DFT results

compound	system	method	remark	result
HfO2:Al,H (P21/c monoclinic) with 3.12% cation-site Al and 1.56% anion-site H	relaxed lattice parameters and positions (zero stress), one Hf31AlO63H SQS, no configurational averaging	hybrid DFT (HSE06)	-	mean static permittivity (at fixed strain) 16.6; lowest principal static permittivity (at fixed strain) 14.1; middle principal static permittivity (at fixed strain) 17.2; highest principal static permittivity (at fixed strain) 18.6
TiO2 in the anatase structure with Ti-site substitution of 1 C per 16 f.u.	stress-free, space group P1, the ideal anatase cell's axes a ≤ b, single domain at 0 K and fixed strain	DFT (PBEsol)	the same calculation in r2SCAN+rVV10 missed its lab check; the cell is polar, so this may be a frozen ferroelectric's response	mean static permittivity 44.1; static permittivity along a 49.7; static permittivity along b 56.7; static permittivity along c 25.9
charge-compensated K-doped tetragonal HfO2 (P42/nmc) with K on 6.25% of cation sites and vacancies on 4.69% of O sites	relaxed lattice parameters and positions (zero stress), one Hf30K2O61 SQS, no configurational averaging	DFT (r2SCAN)	the same calculation in r2SCAN+rVV10 missed its lab check; the tetragonal cell is distorted, and is tetragonal only on average; the cell is held, and may deform if free	mean static permittivity (at fixed strain) 31.9; lowest principal static permittivity (at fixed strain) 22.9; middle principal static permittivity (at fixed strain) 26.2; highest principal static permittivity (at fixed strain) 46.6
rock-salt MgO with 1 Li for Mg and 1 F for O in 16 formula units	lowest arrangement found, stress-free, space group I4mm, pseudocubic axes a ≤ b ≤ c, single domain at 0 K and fixed strain	DFT-LDA	the same calculation in r2SCAN+rVV10 missed its lab check; r2SCAN+rVV10 misses the rise in permittivity seen in real (Be,Mg)O films	mean static permittivity 9.57; static permittivity along a 9.20; static permittivity along b 9.76; static permittivity along c 9.76
polar orthorhombic (Pca21) Hf0.5Zr0.5O2 with N on 3.12% of the anion sites and compensating vacancies on 1.56% of the O sites	(111) film at -2% biaxial strain, one quasi-random Hf16Zr16O61N2 cell	DFT (PBEsol)	not checked against measurements	mean static permittivity (at fixed strain) 23.2; static permittivity normal to the film (at fixed strain) 24.5; mean optical permittivity 5.42; static permittivity along the long axis a (at fixed strain) 20.3; static permittivity along b (at fixed strain) 24.5; static permittivity along the polar axis c (at fixed strain) 24.7
perovskite SrTiO3 with 2 Sr replaced by Pb in a supercell of 8 formula units	one SQS, stress-free, space group Pm, pseudocubic axes a ≤ b ≤ c, single domain at 0 K and fixed strain	r²SCAN+rVV10 with PBEsol's Born charges and ε∞	this method missed its lab check; a very soft mode makes the permittivity uncertain along one axis; the cell is polar, so this may be a frozen ferroelectric's response; omits the quantum motion that keeps real SrTiO3 non-polar	mean static permittivity 570; static permittivity along a 1340; static permittivity along b 251; static permittivity along c 117
tetragonal (P42/nmc) Hf0.75Zr0.25O2 with Mg on 3.12% of the cation sites and compensating vacancies on 1.56% of the O sites	stress-free, one quasi-random Hf23Zr8MgO63 cell	r²SCAN+rVV10	this method missed its lab check; functionals disagree widely	mean static permittivity (at fixed strain) 64.9; lowest principal static permittivity (at fixed strain) 18.5; middle principal static permittivity (at fixed strain) 83.7; highest principal static permittivity (at fixed strain) 92.6
polar orthorhombic ZrO2 (space group Pca2_1) with 3.12% of the cations replaced by Al and 1.56% of the anions replaced by Cl	relaxed lattice parameters and positions (zero stress), one Zr31AlO63Cl SQS, no configurational averaging	hybrid DFT (HSE06)	-	mean static permittivity (at fixed strain) 25.3; static permittivity along the long axis a (at fixed strain) 20.5; static permittivity along b (at fixed strain) 27.2; static permittivity along the polar axis c (at fixed strain) 28.3
m-phase HfO2 (P21/c) containing strontium at 3.12% and tungsten at 3.12% of all cations	relaxed lattice parameters and positions (zero stress), one Hf30SrWO64 SQS, no configurational averaging	r²SCAN+rVV10	-	mean static permittivity (at fixed strain) 18.1; lowest principal static permittivity (at fixed strain) 14.7; middle principal static permittivity (at fixed strain) 19.0; highest principal static permittivity (at fixed strain) 20.7
perovskite SrTiO3:Ca,Zr (1 Ca_Sr + 1 Zr_Ti per 8 f.u.)	single SQS realization, relaxed to zero stress then held at constant strain, P1 symmetry, a ≤ b ≤ c in the pseudocubic frame, monodomain state at 0 K	r²SCAN+rVV10 with PBEsol's Born charges and ε∞	this method missed its lab check; the perovskite cell's tilts and polarity may come from its cation order; the cell is polar, so this may be a frozen ferroelectric's response; omits the quantum motion that keeps real SrTiO3 non-polar	mean static permittivity 108; static permittivity along a 110; static permittivity along b 136; static permittivity along c 80.0
rock-salt CaO with 2 Zn for Ca in 16 formula units	one quasi-random cell, stress-free, space group Fmmm, pseudocubic axes a ≤ b ≤ c, single domain at 0 K and fixed strain	DFT-LDA	the same calculation in r2SCAN+rVV10 missed its lab check; functionals disagree on whether it's polar	mean static permittivity 48.1; static permittivity along a 54.6; static permittivity along b 54.6; static permittivity along c 35.2